DFT results

## Bi$_{2}$Te$_{2}$Se (space group P2$_{1}$/m, monoclinic), conduction-band electrons
r2SCAN + SOC results
remark: The undoped crystal's own electrons and holes change the coefficient by 10 μV/K or more up to 10¹⁹ per cm³ at 300 K, up to 10²⁰ at 600 K and up to 10²⁰ at 900 K, and the second set's often at heavier doping and lower temperature too. Those values hang on the gap, and on giving electrons and holes the same relaxation time. r2SCAN usually makes a gap too narrow. HSE06 gives these bands a gap of 0.17 eV
Seebeck coefficient (1e+18 cm⁻³ doping, 300 K): -140 μV/K
Seebeck coefficient (1e+19 cm⁻³ doping, 300 K): -180 μV/K
Seebeck coefficient (1e+20 cm⁻³ doping, 300 K): -124 μV/K
Seebeck coefficient (1e+21 cm⁻³ doping, 300 K): -24 μV/K

## VNa$_{3}$O$_{3}$S (space group R3c, rhombohedral), conduction-band electrons
HSE06 + SOC results
remark: The electrons are so heavy that they may hop rather than move in bands, which the calculation assumes
Seebeck coefficient (1e+18 cm⁻³ doping, 300 K): -778 μV/K
Seebeck coefficient (1e+19 cm⁻³ doping, 300 K): -580 μV/K
Seebeck coefficient (1e+20 cm⁻³ doping, 300 K): -383 μV/K
Seebeck coefficient (1e+21 cm⁻³ doping, 300 K): -196 μV/K

## GaC$_{4}$N$_{2}$H$_{4}$Cl$_{3}$ (space group C2/c, monoclinic), conduction-band electrons
r2SCAN + SOC results
Seebeck coefficient (1e+18 cm⁻³ doping, 300 K): -686 μV/K
Seebeck coefficient (1e+19 cm⁻³ doping, 300 K): -488 μV/K
Seebeck coefficient (1e+20 cm⁻³ doping, 300 K): -290 μV/K
Seebeck coefficient (1e+21 cm⁻³ doping, 300 K): -95 μV/K

## Ca$_{2}$GeB$_{2}$O$_{7}$ (space group P-42$_{1}$m, tetragonal), holes
r2SCAN + SOC results
remark: The holes are so heavy that they may hop rather than move in bands, which the calculation assumes
Seebeck coefficient (1e+18 cm⁻³ doping, 300 K): 821 μV/K
Seebeck coefficient (1e+19 cm⁻³ doping, 300 K): 623 μV/K
Seebeck coefficient (1e+20 cm⁻³ doping, 300 K): 425 μV/K
Seebeck coefficient (1e+21 cm⁻³ doping, 300 K): 227 μV/K